First-principles data

r2SCAN run on a regular O atom (as a self-trapping site) near the interface of SiO2 on the polar faces of 4H-SiC (model 3), 1.0 Å into the amorphous SiO2 from interface 1, the Si face, (0001), of 4H-SiC against SiO2, at a site bonded to 2 Si (remark: one site in one model; shallow levels aren't counted) finished: most stable charge state from the VBM to the CBM of 4H-SiC = 0.00 e